| formula | case | theory | remark | NQCC C_Q for Ga-71 [MHz] | electric-field-gradient (EFG) asymmetry η |
|---|---|---|---|---|---|
| amorphous InGaZnO₄ cooled from the melt at 3 K/ps | Ga atom (neighbours O at 1.80, 1.81 and 1.86 Å; H at 1.67 Å; nearest metal Zn at 3.05 Å; 1.67 Å from the defect) at an O vacancy holding two H (charge +2; as one H on metal and a hydroxyl; the missing O was bonded to 2 In, 1 Ga and 1 Zn; nearest metals Ga at 1.9 Å, Zn at 2.1 Å, In at 2.3 Å, In at 2.5 Å and Zn at 3.3 Å) | r2SCAN meta-GGA | such values missed their lab check; a learned potential made the glass; the sign means little, as η is near 1 | 14.3 | 0.94 |